DFT results

Formula	Space group	Case	Theory	Remark	Result
amorphous MoO3 with 4.1 OH per nm² (a model of molybdenum's native oxide)	-	reaction O-H* + HfCl4 → O-HfCl3* + HCl, 1.46 nm² cell	r2SCAN+rVV10	one patch of a glass that a learned potential made	H-Cl distance at the transition state (a bond that the reaction forms) 1.42 Å; Hf-O distance at the transition state (a bond that the reaction forms) 2.15 Å; O-H distance at the transition state (a bond that the reaction breaks) 1.40 Å; Hf-Cl distance at the transition state (a bond that the reaction breaks) 2.66 Å; lower bound on the transition state's imaginary frequency 205 cm-1; zero-point correction to the transition-state energy (relative to the separated reactants) -0.10 eV
Y/Nb-substituted SrTiO₃ in the perovskite structure (1 Ti-site Y and 1 Ti-site Nb per 8 f.u.)	-	most favorable arrangement found, cell and ions relaxed, space group P1, pseudo-cubic axes with a ≤ b ≤ c, monodomain fixed-strain response at 0 K	PBEsol	the same calculation in r2SCAN+rVV10 missed its lab check; the field probably drives it into or near another form; the cell is polar, so this may be a frozen ferroelectric's response; omits the quantum motion that keeps real SrTiO3 non-polar	permittivity between fields of ±1 MV/cm (along a) 95.1; polarization induced by 1 MV/cm (along a, in the stiffer sense) 4.28 μC/cm²; energy density stored at 1 MV/cm (along a, in the stiffer sense) 2.02 J/cm³; polarization induced by 1 MV/cm (along a, in the softer sense) 12.38 μC/cm²; energy density stored at 1 MV/cm (along a, in the softer sense) 8.53 J/cm³
monoclinic HfO₂	-	Moᵢ, N↑ − N↓ equivalent to 0 μB at q = +6 and 1 μB at q = +5	HSE06	an unsure charge correction; the host also self-traps holes; such barriers missed their lab check, and real ones can be far lower	classical capture barrier from the configuration-coordinate curves (hole capture at charge +5) 0.10 eV; Marcus capture barrier (hole capture at charge +5) 0.10 eV
2H-MoS2	P63/mmc	interstitial Au, in the growth that favours it most, with chemical potentials relative to the elements of 0 eV for Au	r2SCAN+rVV10 with HSE06 band edges	a lower state may be missing; not checked against measurements	formation energy with Fermi level at valence band top (charge +1) 1.85 eV; formation energy with Fermi level at valence band top (charge 0) 3.08 eV; formation energy with Fermi level in mid gap 2.59 eV
As₂Se₃	No. 12	P_Se, 4i site, CN = 3 (As), mean d = 2.64 Å	HSE06	-	distance from the P atom to its nearest neighbour, Se (charge +1) 2.29 Å; displacement of the P atom from the lattice site (charge +1) 0.83 Å; distance from the P atom to its nearest neighbour, As (charge -1) 2.37 Å; displacement of the P atom from the lattice site (charge -1) 0.18 Å
third intermediate in the aqueous cleavage of the Si-O bond of SiF3-OH by water	-	3 further explicit waters, in pure water, associative path; at this point: adduct	B3LYP-D4/C-PCM	-	Si-O distance (bond to the leaving group) 1.725 Å
polar orthorhombic (space group No. 29) ZrO₂ co-substituted with Gd (12.5% of cation sites) and Si (6.25% of cation sites) plus compensating O-site vacancies (3.12% of O sites)	-	zero stress, single Zr₂₆Gd₄Si₂O₆₂ SQS, single domain, axis 1 ∥ long axis, axis 3 ∥ P (fluorite reference)	HSE06	not checked against measurements; the polar phase is strongly distorted	elastic constant C44 59 GPa; elastic constant C55 54 GPa; elastic constant C66 82 GPa
reaction N2* → 2 N* on Ru/Si-terminated CsCl-type RuSi(110)	-	-	RPBE//rev-vdW-DF2	a much lower path may exist	activation barrier from the adsorbed reactant 3.06 eV; energy of the transition state relative to the gas-phase reactant 2.93 eV
W(110) with adsorbed HfI₄ and no other surface species or termination layer	-	associative (non-dissociative) adsorption at 0.88 nm⁻²	r2SCAN+rVV10	partly dissociated, with a bond stretched by over 18%	net Bader charge on the adsorbate -0.61 e; work function change on adsorption -0.99 eV
aqueous-phase displacement of H₂O from the [ZrF₂(H₂O)₆]²⁺ ion by F⁻ to form [ZrF₃(H₂O)₅]⁺	-	-	ωB97M-V/SMD//B3LYP-D4 with no outer waters	this method missed its lab check; the method's mean absolute error on like measurements is 8.1 log units	log10 of the binding constant at 25 °C 21.5; standard Gibbs energy of reaction at 25 °C -122.8 kJ/mol
HfSiO4	I41/amd	P on Si's site, charge 0, spin 1/2, about C2 symmetry, nucleus: O with 1 P at 1.68 Å and 2 Hf at 2.12 to 2.17 Å, 1.68 Å from the atom with the most spin, mean of 2 alike	PBEsol on HSE06 geometries	this charge is never the stable one	isotropic ¹⁷O hyperfine coupling a -136 MHz; axial ¹⁷O hyperfine coupling b (A∥ = a + 2b) -24.7 MHz; quadrupole coupling eQVzz/h of ¹⁷O -3.95 MHz; net spin on the atom (in its Voronoi cell) 0.162 electrons
amorphous In-Ga-Zn oxide (In:Ga:Zn = 1:2:1)	-	Ga atom (with a share of the trapped electrons; neighbours O at 1.86, 1.90 and 1.91 Å; nearest metal In at 2.60 Å; 3.02 Å from the defect) at an O vacancy holding one H (charge -1; as H on metal; the missing O was bonded to 1 In, 1 Ga and 1 Zn; nearest metals Ga at 1.7 Å, In at 2.1 Å, Zn at 2.5 Å, Ga at 2.9 Å and Ga at 3.1 Å)	r2SCAN	a learned potential made the glass; it may ionize in a larger cell; metals trap two of the electrons, and in HSE06 such forms are almost never as stable as charge +1	gain of s electrons in the atom's sphere (relative to the same atom without the defect) 0.10
RuO₄* → RuO₃* + O* on Ru(0001) already carrying 5.9 × 10¹⁴ NH/cm²	-	1.02 nm² surface supercell	harmonic transition-state theory on r2SCAN+rVV10//rev-vdW-DF2	the same calculation in rev-vdW-DF2 missed its lab check on clean surfaces' barriers; may be too fast, as any rise to the separated fragments isn't counted	log10 of the reaction probability per collision from the gas (300 °C, if the layer doesn't block it) 0.0
orthorhombic Sb2Se3	Pnma	Ga on Sb's site, on the 4c site with 5 Se neighbours at a mean 2.84 Å	r2SCAN+rVV10 with HSE06 band edges	a lower state may be missing	zero phonon line (hole capture at charge -2) 0.96 eV; relaxation energy (hole capture at charge -2) 0.55 eV; mean phonon energy (hole capture at charge -2) 12 meV; lower bound on the Huang Rhys factor (hole capture at charge -2) 46.8; classical barrier to nonradiative capture (hole capture at charge -2) 0.08 eV; emission width at 300 K (hole capture at charge -2) 0.40 eV
YAG (Al₅O₁₂Y₃)	No. 230	Taᵢ, chemical potentials referenced to the elemental phases	HSE06	a lower state may be missing; a hybrid suits this metal reservoir poorly; not checked against measurements	formation energy with Fermi level at valence band top (charge -1) 16.52 eV
amorphous In-Ga-Zn oxide (In:Ga:Zn = 2:1:3)	-	Zn atom (bonded to 4 O; 2.39 Å from the defect) at an O vacancy (charge 0; the missing O was bonded to 1 In, 1 Ga and 2 Zn; nearest metals Zn at 1.7 Å, In at 1.7 Å, Ga at 2.0 Å, Zn at 2.4 Å and Zn at 3.5 Å)	r2SCAN	such values missed their lab check; a learned potential made the glass; it may ionize in a larger cell; includes a lasting rearrangement of the glass; the sign means little, as η is near 1	quadrupole coupling C_Q of ⁶⁷Zn -16.5 MHz; field-gradient asymmetry η 0.97